First-principles data

Crystal	Method	Remark	Formation energy (against CH4(g), H2O(g) and H2(g)) [eV]
HCO adsorbate on Ru(0001)	rev-vdW-DF2	this method missed its lab check; some starts fell apart, so it may be short-lived	1.14